Simulation summary

When vanadium on the Nb site in MoNb2Zr3N6 [P-6m2, #187] (1 in 8) is calculated with r2SCAN meta-GGA, the lattice constant a is 3.034 Å, the lattice constant c is 16.70 Å, the mean distance from the doped site to its 6 nearest neighbours is 2.169 Å and the change in volume per atom is -0.712 %.

When the (0 0 1) AlKS2 surface [C2/c, #15] (5.1 Å film) is calculated with HSE06 hybrid DFT (remark: doubtful: the cells may differ in a second way, such as a distortion that only some of them made, so their differences needn't come from the stated change), the electron affinity is 1.9 eV.

We ran PET-OMat-S (machine-learned potential) on a neutral Ta vacancy (site 1 of 2) in Ta3V2C5 [R-3m] (40-atom cell, from the pure elements) and found that its formation energy is 3.8 eV.

We ran HSE06 hybrid DFT on C on the P site in NiIrCaP2 [I-4m2, #119] (1 in 10) and found that its substitution energy is 2.1 eV.

When a neutral O vacancy (site 4 of 5) in La2BiO5 [P1] (32-atom cell) is calculated with r2SCAN meta-GGA, the calculated widest gap near the Fermi level is 1.619 eV and the calculated gap between filled and empty levels is 1.619 eV.

We ran DFT (PBEsol) on the (11-20) Ga3BN2P2 surface [P3m1, #156] (5.0 Å film) and found that its surface energy is 0.8 J/m².

We ran DFT (PBEsol) on a neutral missing Al atom (next to 1 N) in Al3Ga4N3P4 [Cm, #8] (42-atom cell) (remark: doubtful) and found that its net spin moment of the cell is 0.297 μB and its largest spin moment on one atom is 0.034 μB.

We ran HSE06 hybrid DFT on the (1 0 0) AlAu8 surface [C2/m, #12] (17.6 Å film) and found that its density of states within about 0.2 eV of the Fermi level is 0.236 states/eV per atom.

When As substituting for Sn in Mn3Sn [P63/mmc] (1 in 6) is calculated with r2SCAN meta-GGA (remark: doubtful: the cells may be in different spin or electronic states, so their differences needn't come from the stated change), the density of states within about 0.4 eV of the Fermi level is 0.869 states/eV per atom, the spin polarisation near the Fermi level is -6.57 %, the net spin moment of the cell is 37.69 μB and the largest spin moment on one atom is 2.416 μB.

When ZrTiO4 [Pmc21] is calculated with HSE06 hybrid DFT (remark: doubtful: the cell and its end members may not have kept one structure), the energy of mixing from TiO2 and ZrO2 in the Pnma structure is 39.82 meV/atom.

We ran PBEsol+DMFT on Ni4ZrP2 [P42/mnm, #136] and found that its largest lasting moment of a d shell in the paramagnet is 0.077 μB and its largest instantaneous moment of a d shell is 0.995 μB.

When a neutral Zr interstitial in Zn3Zr2 [P4/mbm, #127] (30-atom cell, Zr-rich) is calculated with HSE06 hybrid DFT (remark: doubtful: it includes the strain energy of another functional's geometry), the formation energy is 1.8 eV.

When a neutral H interstitial in IrU2C2 [I4/mmm, #139] (25-atom cell, from the pure elements) is calculated with OFR2 (remark: doubtful: it includes the strain energy of another functional's geometry), the formation energy is -0.2 eV.

When a sheet of Mo2VSe5Te [Cm] (1 layer) is calculated with r²SCAN+D3(BJ) (remark: doubtful), the electron affinity is 5.3 eV.

We ran r²SCAN+rVV10 on the (100) surface of CrSnO4 [I-4m2] (5.7 Å film) (remark: doubtful: it includes the strain energy of another functional's geometry) and found that its surface energy is 1.1 J/m².

When a thin (010)-oriented layer of InPt5 (about 8 Å thick ({110} on the underlying cubic axes)) is calculated with DFT (PBEsol), the lattice constant a is 4.831 Å, the lattice constant b is 4.858 Å, the mean distance to the nearest neighbour is 2.719 Å and the height between the outermost atoms is 6.835 Å.

We ran r2SCAN meta-GGA on a neutral missing Sc atom in NbScSi [P4/nmm, #129] (24-atom cell) and found that its mean outward shift of the defect site's first shell of neighbours is 0.029 Å and its largest shift of a host atom is 0.040 Å.

We ran HSE06+D3(BJ) on a neutral missing Se atom (site 1 of 4) in AlGaTeSe [P3m1, #156] (48-atom cell, from the pure elements) (remark: doubtful: it includes the strain energy of another functional's geometry) and found that its formation energy is 3.7 eV.

When the (0 1 0) Ni6Pd2Fe surface [C2/m, #12] (7.1 Å film) is calculated with r2SCAN meta-GGA, the mean distance to the nearest neighbour is 2.425 Å, the distance between the film's outermost nuclei is 5.581 Å and the shortest distance between two atoms is 2.370 Å.

When the (1 1 0) Al2Co3W surface [P4/mmm, #123] (5.8 Å film) is calculated with optPBE-vdW, the work function is 4.9 eV.

When Mn3Ir2Pt10Ga [Pmm2] (close pair) is calculated with mTASK, the density of states within about 0.4 eV of the Fermi level is 0.622 states/eV per atom, the spin polarisation near the Fermi level is 9.75 %, the net spin moment of the cell is 13.46 μB and the largest spin moment on one atom is 4.364 μB.

We ran GAM on Sn2Hg2AgCu3S4Se4 [P1, #1] and found that its formation energy is -0.2 eV per atom.

We ran r2SCAN meta-GGA on Sn4AuSb [C2/c, #15] and found that its density of states within about 0.4 eV of the Fermi level is 0.453 states/eV per atom.

When Pb substituting for Ga in Y2Rh3GaGe4 [P-4m2] (1 in 4) is calculated with r2SCAN meta-GGA, the substitution energy is 1.5 eV.